Task: estimate the PET-OMat-S+D3(BJ) (machine-learned potential) result for the neutral v_{Pt} defect in cubic vanadium platinum silicide (V6PtSi) (Pm-3, No. 200) (relative to the pure elements, supercell of 32 atoms).
Answer: defect formation energy 4.98 eV

Q: What does PET-OMat-S (machine-learned potential) give for a neutral N vacancy (site 1 of 6) in In5GaN6 (P3m1) (36-atom cell, from the pure elements)?
A: The defect formation energy is 1.33 eV.

Task: estimate the r2SCAN meta-GGA result for the neutral N_{i} defect in trigonal indium aluminum nitride (InAlN2) (P3m1, No. 156) (relative to the pure elements, supercell of 36 atoms).
Answer: defect formation energy 2.87 eV

Q: What does SevenNet-l3i5 (machine-learned potential) give for a neutral Al vacancy in MgZnAl4O8 (F-43m) (28-atom cell, from the pure elements)?
A: The defect formation energy is 11.28 eV.

Q: What does MACE-MPA-0 (machine-learned potential) give for a neutral B vacancy in BN (Fmm2) (24-atom cell, N-rich) (remark: doubtful: it includes the strain energy of another functional's geometry)?
A: The defect formation energy is 4.40 eV.

Task: estimate the r2SCAN+rVV10 result for the neutral Se_{Te} defect (site 1 of 2) in orthorhombic In2TeSe (Pmn2_1, No. 31) (relative to the pure elements, supercell of 32 atoms) (remark: doubtful: it includes the strain energy of another functional's geometry).
Answer: defect formation energy -0.39 eV

Task: estimate the MACE-MPA-0 (machine-learned potential) result for a neutral B-on-P antisite (site 2 of 4) in AlGaB2P4 (P3m1) (32-atom cell, from the pure elements).
Answer: defect formation energy 1.30 eV

Q: What does PET-OMAD-S (machine-learned potential) give for the neutral V_{Mo} defect in tetragonal MoGeSi (I4mm, No. 107) (relative to the pure elements, supercell of 27 atoms)?
A: The defect formation energy is 3.16 eV.

Task: estimate the DFT (PBEsol) result for a neutral Pt-on-Ni antisite in PtNiTe2 (P-3m1) (36-atom cell, from the pure elements) (remark: doubtful: it includes the strain energy of another functional's geometry).
Answer: defect formation energy -0.28 eV

Q: What does DFT (PBEsol) give for the neutral V_{K} defect in orthorhombic potassium stannate (Pnma, No. 62) (relative to the pure elements, supercell of 24 atoms)?
A: The defect formation energy is 3.93 eV.

Q: What does DFT (PBE) give for a neutral Mg interstitial in MgZnSe2 (R-3m) (28-atom cell, from the pure elements) (remark: doubtful: it includes the strain energy of another functional's geometry)?
A: The defect formation energy is 0.07 eV.

Task: estimate the DFT (PBEsol) result for a neutral Al vacancy (4-fold site) in La3Al3N2O6 (Cm) (28-atom cell, from the pure elements).
Answer: defect formation energy 8.48 eV

Task: estimate the DFT (PBEsol) result for a neutral O interstitial in GaAl5N6 (Cm) (36-atom cell, from the pure elements) (remark: doubtful: it includes the strain energy of another functional's geometry).
Answer: defect formation energy 1.25 eV

Task: estimate the PET-OMat-S+D3(BJ) (machine-learned potential) result for the neutral V_{N} defect in tetragonal indium gallium aluminum nitride (In2GaAlN4) (I-42m, No. 121) (relative to the pure elements, supercell of 32 atoms).
Answer: defect formation energy 2.17 eV

Q: What does MACE-MPA-0 (machine-learned potential) give for the neutral V_{O} defect (4-fold site) in orthorhombic sodium metasilicate (Cmc2_1, No. 36) (relative to the pure elements, supercell of 36 atoms)?
A: The defect formation energy is 6.32 eV.

Q: What does optB86b-vdW give for the neutral Ga_{As} defect (next to 4 Ga) in orthorhombic InGaAsP (Pmm2, No. 25) (relative to the pure elements, supercell of 24 atoms) (remark: doubtful: it includes the strain energy of another functional's geometry)?
A: The defect formation energy is 1.93 eV.

Q: What does PW91 give for the neutral V_{O} defect (site 4 of 4) in orthorhombic zirconium hafnium oxide (ZrHf3O8) (Pmmm, No. 47) (relative to the pure elements, supercell of 24 atoms) (remark: doubtful: it includes the strain energy of another functional's geometry)?
A: The defect formation energy is 6.80 eV.

Q: What does DFT (PBEsol) give for a neutral Ba vacancy (site 1 of 3) in Ba5SrO6 (C2/m) (24-atom cell, from the pure elements)?
A: The defect formation energy is 6.64 eV.

Q: What does PET-OMat-S (machine-learned potential) give for a neutral Cu interstitial in spinel ZnIn2O4 (Fd-3m) (28-atom cell, from the pure elements)?
A: The defect formation energy is 2.65 eV.

Task: estimate the optB86b-vdW result for the neutral N_{i} defect in orthorhombic HfZr3CN3 (Amm2, No. 38) (relative to the pure elements, supercell of 32 atoms) (remark: doubtful: it includes the strain energy of another functional's geometry).
Answer: defect formation energy 2.72 eV

Q: What does PET-OMat-S (machine-learned potential) give for the neutral Bi_{i} defect in orthorhombic Bi4O4Cl3Br (Amm2, No. 38) (relative to the pure elements, supercell of 24 atoms)?
A: The defect formation energy is 2.85 eV.

Task: estimate the PET-OMat-S (machine-learned potential) result for the neutral V_{Al} defect (site 3 of 3) in orthorhombic Ir-Co-Cu-Al compound IrCoCu2Al4 (Cmm2, No. 35) (relative to the pure elements, supercell of 32 atoms).
Answer: defect formation energy 2.47 eV

Task: estimate the PET-OMAD-S (machine-learned potential) result for the neutral B_{i} defect in cubic Mo-Al compound MoAl12 (Im-3, No. 204) (26-site supercell, μ_Mo at the Mo-rich limit).
Answer: defect formation energy 0.80 eV

Q: What does PET-MAD-S 1.6+D3(BJ) (machine-learned potential) give for the neutral Li_{i} defect in tetragonal Ga3AsSb2 (I-4m2, No. 119) (relative to the pure elements, supercell of 30 atoms)?
A: The defect formation energy is -0.56 eV.

Task: estimate the SevenNet-0 (machine-learned potential) result for the neutral H_{i} defect in tetragonal Al-Ir compound Al2Ir (P4/mmm, No. 123) (24-site supercell, μ_Ir at the Ir-rich limit).
Answer: defect formation energy 0.15 eV

Q: What does r2SCAN+rVV10 give for a neutral Sb vacancy (next to 3 Se and 3 Te) in Sb2Se2Te (R3m) (35-atom cell, from the pure elements) (remark: doubtful: it includes the strain energy of another functional's geometry)?
A: The defect formation energy is 1.85 eV.

Task: estimate the DFT-LDA result for the neutral V_{Br} defect in a sheet of TiPBr (relative to the pure elements, supercell of 36 atoms) (remark: doubtful: it includes the strain energy of another functional's geometry).
Answer: defect formation energy 3.33 eV

Q: What does PET-OMat-S (machine-learned potential) give for a neutral As vacancy in zinc-blende InAs (F-43m) (32-atom cell, As-rich)?
A: The defect formation energy is 2.18 eV.

Task: estimate the DFT (PBEsol) result for the neutral P_{Nb} defect (site 7 of 8) in monoclinic Nb8As3P5 (Cm, No. 8) (relative to the pure elements, supercell of 32 atoms).
Answer: defect formation energy 4.21 eV

Task: estimate the DFT (PBEsol) result for a neutral P-on-Al antisite (next to 4 P) in Al3P2As (P3m1) (24-atom cell, from the pure elements).
Answer: defect formation energy 2.61 eV

Q: What does DFT (PBEsol) give for the neutral S_{i} defect in monoclinic KCrP2S7 (C2, No. 5) (relative to the pure elements, supercell of 33 atoms) (remark: doubtful: it includes the strain energy of another functional's geometry)?
A: The defect formation energy is 0.20 eV.

Task: estimate the MACE-MPA-0 (machine-learned potential) result for the neutral Zn_{Hf} defect in tetragonal copper zinc hafnium sulfide (Cu2ZnHfS4) (I-4, No. 82) (relative to the pure elements, supercell of 32 atoms).
Answer: defect formation energy 2.53 eV